Calculated properties

* aqueous cleavage of the Si-O bond of Si(OSiH3)2(SiH3)-OSiH3 (a cluster model of silicon's native oxide) by F⁻, extra explicit waters: 3, etchant: 1 M, mechanism: associative: LC-ωPBE-D3(BJ)/SMD//B3LYP-D4 (remark: this method missed its lab check; the change with temperature is unreliable) per-bond log10 TST rate (rate in s⁻¹) for 1 M etchant at T = 80 °C -0.7
* aqueous reaction in which H2O2 oxidizes SiH2F-H at its Si–H bond, microsolvated by 3 additional H2O, c(etchant) = 1 mol/L, oxidation in multiple steps: PBE0-D3(BJ)/SMD//B3LYP-D4 (remark: this method missed its lab check; the change with temperature is unreliable) per-bond log10 TST rate (rate in s⁻¹) for 1 M etchant at T = 80 °C -1.2
* the aqueous cleavage of the Si-O bond of Si(OSiH3)3-OH (a cluster model of SiO2) by HF with acetic acid, 3 further explicit waters, etchant at 1 mol/L, its parts already together, associative path: r2SCAN-D4/SMD//B3LYP-D4 (remark: this method missed its lab check; the change with temperature is unreliable) log10(k_Eyring/s⁻¹) per bond at 80 °C with 1 mol/L pre-associated etchant 4.3
* Si–N bond cleavage by aqueous HF2⁻ in the silicon nitride cluster model Si(NHSiH3)(NH2)2-NH2, extra explicit waters: 3, etchant: 1 M, mechanism: associative: PBE0-D3(BJ)/SMD//B3LYP-D4 (remark: this method missed its lab check; the change with temperature is unreliable; ωB97M-V's Si-N barriers are far below those from measured etch rates) per-bond log10 TST rate (rate in s⁻¹) for 1 M etchant at T = 80 °C 6.2
* the aqueous cleavage of the Si-H bond of SiH(SiH3)2-H (a cluster model of silicon) by F⁻, 1 further explicit water, etchant at 1 mol/L, associative path: PBE0-D3(BJ)/SMD//B3LYP-D4 (remark: this method missed its lab check; the change with temperature is unreliable; with so few waters the separated reactants lie too high, so the etchant seems too reactive) per-bond log10 TST rate (rate in s⁻¹) for 1 M etchant at T = 80 °C 0.4
* the aqueous oxidation of the Ga-As bond of Ga(OH)2(H2O)-AsH2 (a cluster model of GaAs) by H2O2, 2 further explicit waters, etchant at 1 mol/L, multistep oxidation: ωB97M-V/C-PCM//B3LYP-D4 (remark: this method missed its lab check; the change with temperature is unreliable; B3LYP-D4 and ωB97M-V disagree, so the saddle may be misplaced; probably too high, as this functional overestimates saddles with a long O-O bond; the metal has fewer neighbors than in many solids, so may react far more easily than its film; the metal may hold too few waters; ωB97M-V's barriers on metals are below measured ones) per-bond log10 TST rate (rate in s⁻¹) for 1 M etchant at T = 80 °C -4.0
* aqueous-phase reaction in which the HO2⁻ anion oxidizes the Si-H bond of a Si(SiH3)2(OH)-H cluster used to model silicon, microsolvated by 3 additional H2O, c(etchant) = 1 mol/L, oxidation in multiple steps: PBE0-D3(BJ)/SMD//B3LYP-D4 (remark: this method missed its lab check; the change with temperature is unreliable) per-bond log10 TST rate (rate in s⁻¹) for 1 M etchant at T = 80 °C 4.8
* wet-etch step in which aqueous OH⁻ breaks the Sn-O bond of the SnO2 cluster model Sn(OH)3-OSn(OH)3, with 3 extra water molecules treated explicitly, 1 mol L⁻¹ etchant, via hydrolysis: LC-ωPBE-D3(BJ)/SMD//B3LYP-D4 (remark: this method missed its lab check; the change with temperature is unreliable; the metal has fewer neighbors than in many solids, so may react far more easily than its film; the metal may hold too few waters; ωB97M-V's barriers on metals are below measured ones; forms with a further bridge, which can be much lower, were left out) per-bond log10 TST rate (rate in s⁻¹) for 1 M etchant at T = 80 °C 6.2
* Si-N cleavage reaction in the SiN_x wet etch by aqueous H3PO4 (model cluster Si(OH)3-NH2), extra explicit waters: 2, etchant: 1 M, mechanism: associative: ωB97M-V/C-PCM//B3LYP-D4 (remark: this method missed its lab check; the change with temperature is unreliable; ωB97M-V's Si-N barriers are far below those from measured etch rates) per-bond log10 TST rate (rate in s⁻¹) for 1 M etchant at T = 80 °C 9.2, per-bond log10 TST rate (rate in s⁻¹) for 1 M etchant at T = 160 °C 10.0
* wet-etch step in which aqueous H2F3⁻ breaks the Si-O bond of the SiO2 cluster model Si(OSiH3)2(OH)-OSiH3, extra explicit waters: 3, etchant: 1 M, mechanism: associative: PBE0-D3(BJ)/SMD//B3LYP-D4 (remark: this method missed its lab check; the change with temperature is unreliable) per-bond log10 TST rate (rate in s⁻¹) for 1 M etchant at T = 80 °C 2.8
* Si-N acid hydrolysis step in wet etching of H-rich nitride or polysilazane by aqueous H3O⁺ (cluster model SiH(NH2)2-NHSiH3), extra explicit waters: 3, etchant: 1 M, mechanism: associative: PBE0-D3(BJ)/SMD//B3LYP-D4 (remark: this method missed its lab check; the change with temperature is unreliable; probably overstates the barrier, as another protonated group would leave first; another path, with a much lower barrier, may be taken instead; ωB97M-V's Si-N barriers are far below those from measured etch rates) per-bond log10 TST rate (rate in s⁻¹) for 1 M etchant at T = 80 °C 4.6, per-bond log10 TST rate (rate in s⁻¹) for 1 M etchant at T = 160 °C 5.8
* Si-O bond breaking by H2SO4(aq) in SiO2 modeled as a Si(OSiH3)3-OH cluster, extra explicit H2O: 3, etchant: 1 mol/L, preassociated, mechanism: associative: ωB97M-V/C-PCM//B3LYP-D4 (remark: this method missed its lab check; the change with temperature is unreliable) log10(k_Eyring/s⁻¹) per bond at 80 °C with 1 mol/L pre-associated etchant 1.4, log10(k_Eyring/s⁻¹) per bond at 160 °C with 1 mol/L pre-associated etchant 1.5